When V2ReRu (Fm-3m) is calculated with MS2 (remark: doubtful), the mean Fermi velocity ⟨vF⟩ is 3.126 10⁵ m/s.
When NbVP₂ (Imm2) is calculated with DFT-PBEsol, the mean Fermi velocity ⟨vF⟩ is 2.557 10⁵ m/s.
When Al (Fm-3m) is calculated with DFT (LDA) (remark: doubtful), the mean Fermi velocity ⟨vF⟩ is 14.24 10⁵ m/s.
We ran DFT-r2SCAN on AgGaSn (I4mm) (remark: doubtful) and found that its mean Fermi velocity ⟨vF⟩ is 11.60 10⁵ m/s.
When V2MoRu (Fm-3m) (at 3 GPa) is calculated with DFT-r2SCAN (remark: doubtful), the mean Fermi velocity ⟨vF⟩ is 3.095 10⁵ m/s.
We ran DFT-PBEsol on EuTe (Fm-3m) (+2% uniaxial strain along [111]) and found that its mean Fermi velocity ⟨vF⟩ is 1.543 10⁵ m/s, its maximum atom-resolved spin moment is 6.601 Bohr magnetons, its energy relative to the unstrained structure is 1.532 meV/atom and its uniaxial stress (tension positive) is 0.853 GPa. In the lab, unstrained EuTe (NaCl type, Fm-3m) shows an ordered moment of 6.94 μB (for Eu, extrapolated to 0 K).
When ordered EuSe₀.₅Te₀.₅ (R3̄m) (-0.8% biaxial strain in the (0001) plane) is calculated with DFT-PBE, the mean Fermi velocity ⟨vF⟩ is 1.438 10⁵ m/s, the maximum atom-resolved spin moment is 6.603 Bohr magnetons, the energy relative to the unstrained structure is 1.078 meV/atom and the mean in-plane stress σ∥ (positive = tensile) is -0.560 GPa.
When B2 IrAl (at 2 GPa) is calculated with DFT-PBE, the mean Fermi velocity ⟨vF⟩ is 4.436 10⁵ m/s, the intraband plasma frequency ωp (isotropic average) is 4.375 eV and the directionally averaged resistivity–mean free path product is 22.96 10⁻¹⁶ Ω m².
When MnNi (R3̄m) (on the lattice of MoNi) is calculated with DFT-PBEsol, the mean Fermi velocity ⟨vF⟩ is 2.712 10⁵ m/s, the spin polarization around the Fermi energy is -29.50 % and the maximum atom-resolved spin moment is 3.195 Bohr magnetons.
We ran DFT-PBEsol on delafossite PdCoO₂ and found that its mean Fermi velocity ⟨vF⟩ is 5.238 10⁵ m/s.
We ran DFT-PBE on HfN (P63/mmc) (+3.6% uniaxial strain along [0001]) (remark: doubtful) and found that its mean Fermi velocity ⟨vF⟩ is 5.066 10⁵ m/s.
We ran DFT-PBE on PdAu (R-3m) (+2.4% uniaxial strain along [1-100]) and found that its mean Fermi velocity ⟨vF⟩ is 4.824 10⁵ m/s, its energy relative to the unstrained structure is 2.742 meV/atom and its uniaxial stress (tension positive) is 2.203 GPa.
When LuIn₃ (Pm3̄m) (-3.6% biaxial strain in the (001) plane, other dimensions held) is calculated with PBE+D3 (remark: doubtful), the mean Fermi velocity ⟨vF⟩ is 7.011 10⁵ m/s.
When TiS₂ (P3̄m1) (+3% biaxial strain in the (0001) plane, other dimensions held) is calculated with DFT (LDA), the mean Fermi velocity ⟨vF⟩ is 2.819 10⁵ m/s, the energy relative to the unstrained structure is 18.44 meV/atom and the mean in-plane stress σ∥ (positive = tensile) is 5.390 GPa.
We ran PW91 on CdCu₂ (I4/mmm) (remark: doubtful) and found that its mean Fermi velocity ⟨vF⟩ is 11.20 10⁵ m/s.
We ran DFT-PBE on TiNbAl₂ (P4/mmm) (remark: doubtful) and found that its mean Fermi velocity ⟨vF⟩ is 3.686 10⁵ m/s.